Calculations on La2Zn4Ge2CN (C2/m, monoclinic) with r2SCAN yield a mean distance from N to its 2 nearest neighbours of 1.977 Å and a mean distance from C to its 2 nearest neighbours of 1.974 Å.